Simulation summary

Sn4Ge4TeSSe6 (Pm) | r²SCAN (remark: doubtful: the cell and its end members may not have kept one structure) | alloy formation enthalpy from the R3m parent compounds Sn2Ge2SSe3 and Sn2Ge2TeSe3 2.735 meV/atom